the C_B(1,1) C_N(0,0) C_N(1,0) O_N(0,1) center in hBN under (+3, +3)% strain was studied in ΔSCF with r2SCAN, where its triplet energy relative to the ground state equals 2.49 eV.